First-principles data

model SiOCH: methylated a-SiO2, 2.8 Si-CH3 nm⁻², 1.4 OH nm⁻², bis(N,N'-diisopropylacetamidinato)cobalt adsorbed on a full inhibitor layer of (dimethylamino)trimethylsilane (bound by SiMe3(NMe2) + H* → SiC3H9* + C2H7N; 0.7 per nm²), simulation cell cross-section 1.45 nm²
functional: rev-vdW-DF2//r2SCAN+rVV10
remark: not checked against measurements; one patch of a glass that a learned potential made; the slab may have a lower form
molecular adsorption energy (negative if bound): -0.74 eV

hydroxylated monoclinic ZrO2(-111), with 4.5 bridging OH per nm², carrying the product of O-H* + Ru(EtCp)(dmpd) → O-Ru(EtCp)* + Hdmpd, reaction Ru(EtCp)* + H2 → RuH(EtCp)* + H* (with that H on an atom that held the fragment), simulation cell cross-section 1.33 nm²
functional: r2SCAN+rVV10
remark: not checked against measurements; the reference surface relaxed to a lower form; the surface rearranged as it relaxed
reaction energy (from the separated reactants to the adsorbed products): -0.77 eV

amorphous HfO2 with 6.7 OH per nm², reaction HfCl4 → HfCl3* + Cl* at a full inhibitor layer of 1-hexyne (bound by BuCCH + OH* → C6H9* + H2O; 5.0 per nm²), less one molecule per cell,, 1.19 nm² cell, gas at 10 Pa
functional: transition-state theory on ωB97M-V//r2SCAN+rVV10
remark: not checked against measurements; from a constrained structure, not a true saddle; one patch of a glass that a learned potential made; the product can fall back, so it assumes a further step that takes 1 s; the top may be a constrained point on the way into the layer; with estimated vibrations
log10 of the net rate per site in s⁻¹, ignoring competing reactions (150 °C): 1.8
log10 of the net rate per site in s⁻¹, ignoring competing reactions (250 °C): 1.3
log10 of the net rate per site in s⁻¹, ignoring competing reactions (350 °C): -0.1

bare Cu(111) slab, reaction C2H2N3* + H2O → triazole + OH* at a full inhibitor layer of 1,2,4-triazole (bound by triazole → C2H2N3* + ½ H2; 5.4 per nm²), 1.48 nm² supercell, gas pressure 10 Pa
functional: transition-state theory on rev-vdW-DF2//r2SCAN+rVV10
remark: r2SCAN+rVV10 missed its lab check on layers' densities and losses; an upper limit; from a constrained structure, not a true saddle; includes a rearrangement of the surface; other bonds change too; the loss may only thin the layer; with estimated vibrations
log10 of the net rate per site in s⁻¹, ignoring competing reactions (150 °C): 0.8
log10 of the net rate per site in s⁻¹, ignoring competing reactions (250 °C): 1.5
log10 of the net rate per site in s⁻¹, ignoring competing reactions (350 °C): 1.8
log10 of the net rate per site in s⁻¹, ignoring competing reactions (450 °C): 2.1